{"formula": "Y2GeAs", "sg": "Cmcm", "xc": "DFT (r2SCAN)", "elongation of the equilibrium morphology": 1.01, "flatness of the crystal's equilibrium form": 1.04, "largest {hkl} Wulff area fraction [%]": 71, "weighted surface energy of the Wulff shape [J/m²]": 0.85, "energy of formation of a 5 nm nanocrystal [eV per atom]": -1.197, "equilibrium crystal shape (ECS) sphericity Ψ": 0.84}
{"formula": "RhLaGe3(100) slab", "sg": "I4mm", "xc": "DFT (PBEsol)", "γ_surf [J/m²]": 1.13}
{"formula": "Pr2RbTe3", "sg": "P-3m1", "xc": "r2SCAN+rVV10", "area fraction of {0001} facets in the Wulff shape [%]": 8.6}
{"formula": "Ho2MgGe2", "sg": "P4/mbm", "case": "(211) surface", "xc": "DFT (r2SCAN)", "γ_surf [J/m²]": 1.30}